Calculated properties

Q: What does BEEF-vdW give for monoclinic Ti₂PS₂ (C2/m)?
A: The near-Fermi-level density of states (DOS, window half-width ≈ 0.4 eV) is 0.466 states/eV per atom.

Q: What does rev-vdW-DF2 give for trigonal Ti₃PtS₃Se₅ (P3m1)?
A: The near-Fermi-level density of states (DOS, window half-width ≈ 0.4 eV) is 0.330 states/eV per atom.